Computed values

crystal, space group, case, functional, remark, result
oxygen vacancy with 2 neighboring O replaced by 2 N near the interface between amorphous SiO₂ and amorphous InGaZnO₄ (model 2), -, 1.3 Å into the a-InGaZnO₄ from interface 2, HISS, one site in one model; shallow levels aren't counted; a nearby site is lower; a lower state of another sort isn't counted; the defect moves or rebonds away from this site; includes a wider rearrangement of the stack, "q(EF = E_VBM), a-InGaZnO₄ 4 e; thermodynamically stable charge state for EF at the a-InGaZnO₄ CBM 0.00 e"
a-InGaZnO₄ cooled at a rate of 270 × 10¹² K/s, -, "O atom (bonded to 2 In and 1 Ga at 1.84 to 2.17 Å), melt-quench model no. 6, without defects", HSE06 on r2SCAN geometries, such values missed their lab check; a learned potential made the glass, C_Q (e²qQ/h) of ¹⁷O 5.01 MHz
Al (aluminum), #225, "B_i-N_i defect pair, 3.27 Å pair in a 108-site cell, first shells of 6 Al for B and 4 Al for N, 1 host atom common to both", RPBE on rescaled r2SCAN geometries, "not checked against measurements; takes r2SCAN's k-mesh correction, which is too large for this functional", binding energy (positive for attraction) 0.211 eV
"SiH(NMe2)3 adsorbed on fluorinated monoclinic HfO2(001), with 7.6 bridging F per nm²", -, "undissociated, 0.95 molecules/nm²", r2SCAN+rVV10, "partly dissociated, with a bond stretched by over 18%; one of several forms of this termination; the surface is metastable, as it has a lower form", "deformation energy of the substrate 1.80 eV; E_def(adsorbate) 4.33 eV; interaction term of the adsorption energy, with adsorbate and surface in their deformed geometries -7.93 eV; nonlocal dispersion component of E_ads -0.91 eV"
gaseous GeMe3(acac), -, name: (acetylacetonato)trimethylgermane, ωB97M-V without VV10//ωB97X-D3(BJ), not checked against measurements, rotationally averaged electronic polarisability in the static limit 20.6 Å3
c-boron nitride, -, "Mgᵢ, charge state +2, free-carrier scattering neglected, defect concentration 1 × 10²⁰ cm⁻³", HSE06 (partly with r2SCAN force constants) + T-matrix and Boltzmann transport, "the same calculation in r2SCAN missed its lab check on dopants that give free carriers; the defect's scattering is probably a little low; from a small supercell, whose images affect the defect strongly", mean defect scattering rate of 3 THz phonons 0.80 ns⁻¹; mean defect scattering rate of 4 THz phonons 2.9 ns⁻¹; mean defect scattering rate of 6 THz phonons 24 ns⁻¹; mean defect scattering rate of 8 THz phonons 180 ns⁻¹; mean defect scattering rate of 12 THz phonons 290 ns⁻¹; mean defect scattering rate of 16 THz phonons 170 ns⁻¹
"InN(0001)-(2×2)-In_ad, clean surface", -, "neutral O atom on N's site, 1.30 nm² surface cell", r2SCAN+rVV10, the polar slab has an unscreened field, Bader charge of the O atom (in the second atomic layer) -1.31 e; Bader charge of the O atom (in the fourth atomic layer) -1.31 e; Bader charge of the O atom (in the sixth atomic layer) -1.31 e
the aqueous half-reaction [Mn(OH)(H2O)5]²⁺ + H⁺ + e⁻ ⇌ [Mn(H2O)6]²⁺, -, -, ωB97M-V/SMD//B3LYP-D4 with 12 explicit outer waters, the method's mean absolute error on like measurements is 0.19 V; a structure keeps a stray imaginary mode, E° vs SHE 1.49 V
AlN (aluminum nitride), -, "As_N, defects with charge +2 and 2 unpaired electrons, no phonon scattering by free carriers, mean over crystal directions", r2SCAN + T-matrix and Boltzmann transport, "this method missed its lab check on dopants that give free carriers; the defect's scattering is probably a little low; leaves out scattering by the defect's spin or reorientation; rough, as its electronic state depends on the k-points", "lattice thermal conductivity at 300 K for a defect concentration of 1 × 10¹⁷ cm⁻³ 340 W m-1 K-1; phonon thermal conductivity at 300 K and a defect density of 1 × 10¹⁸ cm⁻³ 314 W m-1 K-1; lattice heat conductivity for 1 × 10¹⁹ defects per cubic centimeter at 300 K 220 W m-1 K-1; lattice thermal conductivity κL (300 K, 1e20 defects/cm³) 84.9 W m-1 K-1"
(0001)-oriented β-Si₃N₄ with surface concentrations of 6.0 × 10¹⁴ NH₂/cm² and 6.0 × 10¹⁴ NH/cm², -, "N atom (in ClH4HfN2; bonded to 2 H and Hf; one of 2 alike) of the adsorbed product of the step N-HfCl2(NH2)* + NH3 → N-HfCl(NH2)2* + HCl (earlier: HfCl4 binds at N-H and loses Cl as HCl, then NH3 replaces the grafted group's Cl with NH2, releasing HCl), coverage 0.67 × 10¹⁴ cm⁻²", r2SCAN ΔSCF on r2SCAN+rVV10 geometries, "its lab check passed, but had no case like this; the product may have lower forms", N 1s XPS binding energy referred to the vacuum level of the surface before adsorption and calibrated to a single measured peak 400.80 eV; binding energy offset of the nitrogen 1s photoemission peak from the substrate's own peak 0.38 eV; initial-state N 1s chemical shift referenced to the substrate signal -0.29 eV; final-state contribution to the N 1s core-level shift relative to the substrate peak 0.67 eV
supported Sb_5 cluster on bare α-Al₂O₃(0001), -, "putative global minimum, unreacted with the surface", rev-vdW-DF2, the same calculation in r2SCAN+rVV10 missed its lab check; the flat form isn't level, "−E_form per atom of the adsorbed cluster, relative to isolated adatoms (positive = stable) 1.36 eV; adatom detachment energy (one atom, final state an isolated adatom) 1.09 eV; energy released per atom on forming the adsorbed cluster from free gas-phase atoms (positive if exothermic) 2.59 eV; energy required to break up into separate 3- and 2-atom clusters on the surface 0.92 eV"
added Al atom in a-W₃₉Si₂₃N₃₈, -, "initial guess: largest voids, structure relaxed, mean across sites", r²SCAN, this method missed its lab check; a learned potential made the glass; the glass settled further at some sites; single hops understate the barrier to diffusion, minimum single-hop barrier 1.31 eV; saddle-point solution energy of the lowest-barrier hop vs. bulk Al 0.46 eV
InF₃(01-12), -, "reaction In* + 3 F* + 3 Hhfac(g) → In vacancy + In(hfac)3(g) + 3 HF(g) at a top In atom (originally bonded to 6 F), 1.17 nm² surface cell", rev-vdW-DF2//r2SCAN+rVV10, r2SCAN+rVV10 missed its lab check on which materials etch, "overall reaction energy, normalised to the number of atoms removed 2.71 eV"
gas-phase dissociative ionization e⁻ + S(OH)(OEt) → S(OEt)⁺ + OH + 2 e⁻, -, -, PBE0-D3(BJ)//ωB97X-D3(BJ), not checked against measurements, thermochemical threshold Eth(0 K) 11.64 eV
amorphous Ga₂O₃ with an O vacancy, -, "number of atoms: 180, sample index: 6, Fermi level: CBM, reference: ½O₂", r²SCAN, a learned potential made the glass; not checked against measurements; corrected for the glass's own relaxation, "formation energy of the energetically most favourable site, charge +2 3.01 eV"
clean GaAs(001)-c(4×4)α surface, -, "reaction SiH4(g) → SiH3* + H* (dissociative adsorption; SiH3 goes to the As atom and H to the Ga atom) at the two atoms of one dimer (bare Ga and bare As), central member of a block of dimers, supercell area 1.28 nm²", transition-state theory on RPBE//r2SCAN+rVV10, r2SCAN+rVV10 missed its lab check on barriers, "log rate (base 10, s⁻¹ per free site) with the gas at 1 Torr as the initial state, at 400 °C -6.2; log rate (base 10, s⁻¹ per free site) with the gas at 1 Torr as the initial state, at 550 °C -4.5; log rate (base 10, s⁻¹ per free site) with the gas at 1 Torr as the initial state, at 700 °C -3.3"